{"formula": "Al10O16Zn", "sg": "R3m", "xc": "r²SCAN", "remark": "signs depend on the cell's orientation", "Pockels coefficient (r33) [pm/V]": 0.24, "Pockels coefficient (r22) [pm/V]": -0.07, "Pockels coefficient (r13) [pm/V]": -0.04, "Pockels coefficient (r51) [pm/V]": 0.00}